DFT results

At the DFT (r2SCAN) level, lanthanum oxynitrate in No. 189 shows a decomposition energy (negative if stable) of 40 meV per atom.
According to hybrid DFT (HSE06), SrCu16Be7Ge7SiSe32 in P-42m has a decomposition energy (negative if stable) of 47 meV per atom.
According to DFT (r2SCAN), Mg2IrCu3 in No. 194 (remark: with spin-orbit coupling) has a decomposition energy (negative if stable) of 42 meV per atom.
According to r2SCAN+U+rVV10, PbNi2Re2TeO14 in No. 143 has a decomposition energy (negative if stable) of 74 meV per atom.
According to DFT (r2SCAN), Au2GeP3 in No. 7 has a decomposition energy (negative if stable) of 31 meV per atom and an electronic DOS g(EF) of 0.30 per eV per atom.
According to DFT (r2SCAN), Y15Ga3TeS11 in No. 1 has a decomposition energy (negative if stable) of 28 meV per atom and a cohesive energy of the solid of 5.43 eV/atom.
At the DFT (r2SCAN) level, LaY5W4Sb2O24 in P2 shows a decomposition energy (negative if stable) of 43 meV per atom.
According to r2SCANh, Zn23GeMo8N32 in No. 8 has a decomposition energy (negative if stable) of 44 meV per atom.
According to r2SCAN+rVV10, Cs2RuRh3Sb4 in No. 21 has a decomposition energy (negative if stable) of 2 meV per atom and an electronic DOS g(EF) of 0.23 per eV per atom.
According to DFT (r2SCAN), Pd2W2Mo3N3 in No. 156 (remark: with spin-orbit coupling) has a decomposition energy (negative if stable) of 66 meV per atom.
According to DFT (r2SCAN), Ti3Ta18Nb3Hg5Cd in No. 35 has a decomposition energy (negative if stable) of 57 meV per atom and an electronic DOS g(EF) of 0.99 per eV per atom.
At the r2SCAN+rVV10 level, CaHgSn2P2 in No. 164 (remark: with spin-orbit coupling) shows a decomposition energy (negative if stable) of 42 meV per atom.
According to DFT (r2SCAN), GdAl23GeSi5O48 in No. 6 has a decomposition energy (negative if stable) of 74 meV per atom.
At the DFT (r2SCAN) level, monoclinic GaAlO3 shows a decomposition energy (negative if stable) of 2 meV per atom.
At the DFT (r2SCAN) level, Ni3Ir2Zn4GeSb in No. 65 shows a decomposition energy (negative if stable) of 131 meV per atom and an electronic DOS g(EF) of 0.33 per eV per atom.
At the r2SCAN+rVV10 level, Mg3Zn12AlOF31 in No. 8 shows a decomposition energy (negative if stable) of 18 meV per atom.
At the DFT (r2SCAN) level, CsTa8B2Te8 in P4/m shows a decomposition energy (negative if stable) of -23 meV per atom and an electronic DOS g(EF) of 0.43 per eV per atom.
At the DFT (r2SCAN) level, Na2La2Mn2AlO10 in No. 139 shows a decomposition energy (negative if stable) of 53 meV per atom and an electronic DOS g(EF) of 0.32 per eV per atom.
According to r2SCAN+rVV10, ZnGa3As3Te in No. 160 has a decomposition energy (negative if stable) of 58 meV per atom.
At the DFT (r2SCAN) level, K4TlVMo2O12 in No. 2 shows a decomposition energy (negative if stable) of 28 meV per atom.
At the DFT (r2SCAN) level, Ir2InGa in No. 123 (remark: with spin-orbit coupling) shows a decomposition energy (negative if stable) of 42 meV per atom.
At the r2SCAN+rVV10 level, lithium antimonate in No. 161 shows a decomposition energy (negative if stable) of 15 meV per atom.
At the DFT (r2SCAN) level, Cs2Sc5Th3As4Te6 in No. 166 (remark: with spin-orbit coupling) shows a decomposition energy (negative if stable) of 41 meV per atom.
According to DFT (r2SCAN), Ti5Ge4 in No. 193 has a decomposition energy (negative if stable) of 21 meV per atom and an electronic DOS g(EF) of 0.53 per eV per atom.